First-principles data

formula  space group  system  functional  remark  result
trigonal WReS$_3$Se  P3m1, trigonal  -  PBE+D3(BJ)  -  average DOS within approximately ±0.2 eV of the Fermi level 0.464 states/eV per atom; DOS spin polarization near E$_F$ 18.92 %; largest on-site spin moment 0.445 μB
cubic Zr  Fm$\bar{3}$m, cubic  -  PBE  -  average DOS within approximately ±0.2 eV of the Fermi level 1.520 states/eV per atom; average electron speed at the Fermi level 4.773 10⁵ m/s; ħω_p (directional average) 6.556 eV; direction-averaged ρλ 5.909 10⁻¹⁶ Ω m²
trigonal PdAu$_2$InSn  P3m1, trigonal  keeping the CoAu$_2$InSn lattice  PBE  doubtful  average DOS within approximately ±0.2 eV of the Fermi level 0.330 states/eV per atom
rock-salt YSe  Fm-3m  -  LDA  -  average DOS within approximately ±0.2 eV of the Fermi level 0.459 states/eV per atom; average electron speed at the Fermi level 9.092 10⁵ m/s
hexagonal HfReS$_2$Se$_2$  P$\bar{6}$m2, hexagonal  biaxial ε$_∥$ = +3.6%, (0001) plane  LDA  -  average DOS within approximately ±0.2 eV of the Fermi level 0.378 states/eV per atom
rhombohedral TaTi$_4$C$_5$  R$\bar{3}$m, rhombohedral  under uniaxial strain of -1.5% in the [0001] direction  r2SCAN  -  average DOS within approximately ±0.2 eV of the Fermi level 0.205 states/eV per atom; ΔE vs. the undeformed cell 3.724 meV atom⁻¹; σ$_{uniaxial}$ (tensile > 0) -7.315 GPa
hexagonal Hf$_3$Co$_3$GeSi$_2$  P$\bar{6}$, hexagonal  -  PBEsol  -  average DOS within approximately ±0.2 eV of the Fermi level 0.667 states/eV per atom; DOS spin polarization near E$_F$ 0.33 %; largest on-site spin moment 0.058 μB
monoclinic Al$_2$AsN  Cm, monoclinic  biaxial ε$_∥$ = +0.5%, (010) plane  optB88-vdW  -  average DOS within approximately ±0.2 eV of the Fermi level 0.040 states/eV per atom
monoclinic Pt$_2$Co$_2$SiGe$_3$  Pm, monoclinic  -  revTPSS  -  average DOS within approximately ±0.2 eV of the Fermi level 0.203 states/eV per atom
monoclinic PtPdSi$_2$  P2$_1$/m, monoclinic  biaxial ε$_∥$ = -1%, (010) plane  PBEsol  -  average DOS within approximately ±0.2 eV of the Fermi level 0.221 states/eV per atom; ΔE vs. the undeformed cell 1.963 meV atom⁻¹; average in-plane stress (tensile positive) -2.200 GPa
tetragonal RuCoAl$_2$  P4/mmm, tetragonal  -  r2SCAN  -  average DOS within approximately ±0.2 eV of the Fermi level 0.480 states/eV per atom; average electron speed at the Fermi level 4.575 10⁵ m/s
tetragonal YLaCo$_2$Si$_2$  P4mm, tetragonal  pressurized to 2 GPa  PBE  -  average DOS within approximately ±0.2 eV of the Fermi level 0.761 states/eV per atom
rhombohedral CuZnNI  R3m, rhombohedral  -  LDA  -  average DOS within approximately ±0.2 eV of the Fermi level 0.849 states/eV per atom; average electron speed at the Fermi level 2.732 10⁵ m/s
orthorhombic NbTaSi$_2$  Immm, orthorhombic  -  PBE  -  average DOS within approximately ±0.2 eV of the Fermi level 0.468 states/eV per atom; average electron speed at the Fermi level 7.530 10⁵ m/s
orthorhombic Sb$_3$AlAs$_4$  Pmm2, orthorhombic  -  LDA  -  average DOS within approximately ±0.2 eV of the Fermi level 0.188 states/eV per atom
1T-NbTe2  P-3m1  -  TPSS  -  average DOS within approximately ±0.2 eV of the Fermi level 0.639 states/eV per atom; average electron speed at the Fermi level 4.648 10⁵ m/s